First-principles data

Crystal; Case; Method; Remark; Bonded Ru–H distance [Å]; Bonded Ru–O distance [Å]; Shortest Ru-Ru bond distance [Å]; max. Ru-Ru bond distance [Å]
0.25 ML O(hcp)/Ru(0001)-(2×2); "surface Ru atom (bonded to H, O and 9 Ru; 1.2 Å below the adsorbate-free surface's top heavy atom; one of 2 alike) beside reacted SiH2(NEt2)2 (split into C8H20N2Si (on O and Ru) and 2 × H (on Ru)), 0.57 nm⁻² coverage"; r²SCAN+rVV10; other products may be lower; 1.90; 2.10; 2.57; 2.90